r2SCAN predicts that BaIn₄Se₇ (Pc) has a V/N of 31 Å³ per atom.
r2SCAN+rVV10 predicts that Na₂TiSe₃ (C2/m) has a V/N of 22 Å³ per atom.
r2SCANh gives CaMo₂O₇ (P2₁) a V/N of 18 Å³ per atom.
r2SCAN gives Ac2CuSbTe5 (Pnma) a V/N of 33 Å³ per atom.